Simulation summary

According to PBEsol, Ni4TiSi3 [Cmm2] has a lowest zone-centre optic mode frequency (negative when imaginary) of 103.5 cm⁻¹.

According to PBEsol, WRu3NiSi5 [#99] has a lowest zone-centre optic mode frequency (negative when imaginary) of 64.74 cm⁻¹.

According to HSE06+D3(BJ), CH6F6N3As [#166] has a lowest zone-centre optic mode frequency (negative when imaginary) of 40.95 cm⁻¹.

According to PET-OMAD-S (machine-learned potential), NbMoSnC [#164] has a lowest zone-centre optic mode frequency (negative when imaginary) of 65.62 cm⁻¹.

According to HSE06, BaPt3Cu2 [P6/mmm] has a lowest zone-centre optic mode frequency (negative when imaginary) of 65.04 cm⁻¹.

According to PET-OMat-S (machine-learned potential), YPdP [#187] has a lowest zone-centre optic mode frequency (negative when imaginary) of 103.6 cm⁻¹.

At the PET-OMAD-S (machine-learned potential) level, NbHf2TaSi4 [Pmmm] shows a lowest zone-centre optic mode frequency (negative when imaginary) of -36.58 cm⁻¹.

As measured, LiBr (Fm-3m) has a refractive index of 1.784 (at 589 nm, 298 K). As measured, LiBr (NaCl structure, Fm-3m) has an electronic permittivity of 3.16 (290 K). At the LDA level, wurtzite lithium bromide shows a lowest zone-centre optic mode frequency (negative when imaginary) of 41.81 cm⁻¹, an ε_∞ (isotropic average) of 2.952, a direction-averaged n(0) of 1.718 and a linear birefringence (e-ray index minus o-ray index) of 0.013.